Simulation summary

At the one-shot HSE06 on r2SCAN+rVV10 orbitals and geometries level, a polar o-phase (Pca21) HfO2 (100) film with 6 layers of metal ions and vacuum on both sides (polar axis c, 1×2 cell, bare, doped with 1 La for Hf and 1 interstitial H per 51 Å² cell, dopants in the outermost cation layer) (remark: the same calculation in r2SCAN+rVV10 missed its lab check; the doped film is only metastable; the doped film is only metastable with the dopants in the middle) shows a segregation energy from the film's middle (negative if favorable) of -2.697 eV per La.